crystal & theory & interfacial energy [J/m²] \\
\hline
PdSi on CdZnTe$_{2}$(001) & r²SCAN & 0.44 \\
AuGa$_{2}$ on 6H-SiC(000$\bar{1}$) & r²SCAN & 1.48 \\
Hf$_{2}$Ni on Ga$_{2}$AsSb(001) & r²SCAN & -0.24 \\
ErSi on InP(110) & r²SCAN & -0.49 \\